{"compound": "InGaZnO4", "space_group": "P2/m", "system": "vacancy of Ga next to a vacancy of O, with its cations ordered, on the O site with 2 Ga + 2 Zn neighbours at a mean 1.99 Å, net spin 1 μB at charge 0 and 0 μB at charge -1", "method": "HSE06 hybrid DFT", "remark": "the carrier changes its orbital on the way; from an extrapolated curve; such barriers missed their lab check, and real ones can be far lower", "classical h⁺ capture barrier (CCD curve crossing, q_initial = -1) [eV]": 0.03}
{"compound": "monoclinic HfO2", "space_group": "P21/c", "system": "Te on O's site, on the O site with 4 Hf neighbours at a mean 2.20 Å, net spin 1 μB at charge +5 and 0 μB at charge +4, in a metastable form at charge +5", "method": "HISS", "remark": "it has rearranged away from the named sites; one charge is never the lowest (negative U); an unsure charge correction; the host also self-traps holes; such barriers missed their lab check, and real ones can be far lower", "classical h⁺ capture barrier (CCD curve crossing, q_initial = +4) [eV]": 0.00, "ΔEb for h⁺ capture (Marcus), initial charge state +4 [eV]": 0.00}
{"compound": "m-ZrO₂", "system": "substitutional tellurium impurity at the oxygen site (Te_{O}), O site with Zr coordination number 4 and average bond distance 2.21 Å, supercell moment 0 μB for charge +4, 1 μB for charge +3", "method": "r2SCAN meta-GGA", "remark": "it has rearranged away from the named sites; one charge is never the lowest (negative U); from an extrapolated curve; such barriers missed their lab check, and real ones can be far lower", "classical e⁻ capture barrier (CCD curve crossing, q_initial = +4) [eV]": 0.15}
{"compound": "Si", "system": "vacancy neighboring a substitutional indium atom (V_{Si}–In_{Si}), μ_tot(q = +1) = 0 μB, μ_tot(q = 0) = 1 μB", "method": "DD-r²SCAN", "remark": "it has rearranged away from the named sites; from an extrapolated curve; such barriers missed their lab check, and real ones can be far lower", "classical h⁺ capture barrier (CCD curve crossing, q_initial = 0) [eV]": 0.79}
{"compound": "alpha-Al2O3", "space_group": "R-3c", "system": "interstitial O, net spin 1 μB at charge -1 and 0 μB at charge -2", "method": "DD-r²SCAN", "remark": "one charge is never the lowest (negative U); from an extrapolated curve; such barriers missed their lab check, and real ones can be far lower", "classical h⁺ capture barrier (CCD curve crossing, q_initial = -2) [eV]": 0.50}
{"compound": "wurtzite ZnO", "space_group": "P63mc", "system": "N on O's site, net spin 2 μB at charge +1 and 1 μB at charge 0", "method": "HISS", "remark": "one charge is never the lowest (negative U); from an extrapolated curve; such barriers missed their lab check, and real ones can be far lower", "classical e⁻ capture barrier (CCD curve crossing, q_initial = +1) [eV]": 0.31}
{"compound": "β-Si₃N₄", "space_group": "P6₃/m, hexagonal", "system": "iron in an interstitial position (Feᵢ), spin magnetic moments of 2 and 3 μB in charge states 0 and -1, respectively, metastable in charge state -1", "method": "r2SCAN meta-GGA", "remark": "the carrier changes its orbital on the way; from an extrapolated curve; such barriers missed their lab check, and real ones can be far lower", "classical e⁻ capture barrier (CCD curve crossing, q_initial = 0) [eV]": 0.20, "non-radiative electron-capture barrier by Marcus theory, starting from charge state 0 [eV]": 0.24, "ΔEb for h⁺ capture (Marcus), initial charge state -1 [eV]": 1.58}
{"compound": "diamond-cubic Ge", "space_group": "Fd-3m", "system": "Mn on Ge's site, net spin 4 μB at charge -1 and 5 μB at charge -2", "method": "HISS", "remark": "from an extrapolated curve; such barriers missed their lab check, and real ones can be far lower", "classical h⁺ capture barrier (CCD curve crossing, q_initial = -2) [eV]": 0.75}
{"compound": "bixbyite In₂O₃", "space_group": "Ia-3, cubic", "system": "substitutional chromium impurity at the indium site (Cr_{In}), at the In site with 6 O neighbors (average distance 2.18 Å), spin moment 2 μB in the +1 charge state and 3 μB in the 0 charge state, with the +1 charge state in a metastable structure", "method": "r2SCAN meta-GGA", "remark": "such barriers missed their lab check, and real ones can be far lower", "classical e⁻ capture barrier (CCD curve crossing, q_initial = +1) [eV]": 0.01}
{"compound": "AlN", "system": "substitutional nickel impurity at the aluminum site (Ni_{Al}), μ_tot(q = +1) = 2 μB, μ_tot(q = 0) = 3 μB", "method": "HISS", "remark": "such barriers missed their lab check, and real ones can be far lower", "classical h⁺ capture barrier (CCD curve crossing, q_initial = 0) [eV]": 0.01, "ΔEb for h⁺ capture (Marcus), initial charge state 0 [eV]": 0.02}
{"compound": "GaN", "system": "vacancy on the nitrogen sublattice neighboring a substitutional silicon impurity at the gallium site (V_{N}–Si_{Ga}), μ_tot(q = +1) = 1 μB, μ_tot(q = 0) = 0 μB", "method": "r2SCAN meta-GGA", "remark": "a lower electronic state was found; the pair isn't bound at some charges; such barriers missed their lab check, and real ones can be far lower", "classical e⁻ capture barrier (CCD curve crossing, q_initial = +1) [eV]": 0.20, "non-radiative electron-capture barrier by Marcus theory, starting from charge state +1 [eV]": 0.16, "classical h⁺ capture barrier (CCD curve crossing, q_initial = 0) [eV]": 0.79, "ΔEb for h⁺ capture (Marcus), initial charge state 0 [eV]": 0.60}
{"compound": "beta-Ga₂O₃", "system": "substitutional nitrogen impurity at the oxygen site (N_{O}), at the O site with 3 Ga neighbors (average distance 1.87 Å), spin moment 1 μB in the +2 charge state and 0 μB in the +1 charge state, with the +2 charge state in a metastable structure", "method": "HSE06 hybrid DFT", "remark": "one charge would lose its carrier to a band; such barriers missed their lab check, and real ones can be far lower", "classical e⁻ capture barrier (CCD curve crossing, q_initial = +2) [eV]": 1.42}
{"compound": "HfSiO4", "space_group": "I41/amd", "system": "vacancy of Si, net spin 1 μB at charge -3 and 0 μB at charge -4, in a metastable form at charge -4", "method": "HSE06 hybrid DFT", "remark": "one charge is never the lowest (negative U); the carrier changes its orbital on the way; from an extrapolated curve; such barriers missed their lab check, and real ones can be far lower", "classical h⁺ capture barrier (CCD curve crossing, q_initial = -4) [eV]": 0.44}
{"compound": "sinoite (Si₂N₂O)", "system": "vacancy on the silicon sublattice (V_{Si}), μ_tot(q = +1) = 1 μB, μ_tot(q = 0) = 0 μB", "method": "r2SCAN meta-GGA", "remark": "from an extrapolated curve; such barriers missed their lab check, and real ones can be far lower", "classical h⁺ capture barrier (CCD curve crossing, q_initial = 0) [eV]": 0.01, "ΔEb for h⁺ capture (Marcus), initial charge state 0 [eV]": 0.02}
{"compound": "α-quartz SiO2", "space_group": "P3221", "system": "Mg on Si's site, net spin 0 μB at charge 0 and 1 μB at charge -1", "method": "HISS", "remark": "it has rearranged away from the named sites; a lower electronic state was found; one vibration describes it poorly; such barriers missed their lab check, and real ones can be far lower", "classical e⁻ capture barrier (CCD curve crossing, q_initial = 0) [eV]": 0.00, "non-radiative electron-capture barrier by Marcus theory, starting from charge state 0 [eV]": 0.11, "classical h⁺ capture barrier (CCD curve crossing, q_initial = -1) [eV]": 0.21, "ΔEb for h⁺ capture (Marcus), initial charge state -1 [eV]": 0.21}
{"compound": "BN", "space_group": "F-43m", "system": "O on N's site, net spin 0 μB at charge +1 and 1 μB at charge 0", "method": "HISS", "remark": "one charge is never the lowest (negative U); from an extrapolated curve; such barriers missed their lab check, and real ones can be far lower", "classical e⁻ capture barrier (CCD curve crossing, q_initial = +1) [eV]": 0.09, "non-radiative electron-capture barrier by Marcus theory, starting from charge state +1 [eV]": 0.07}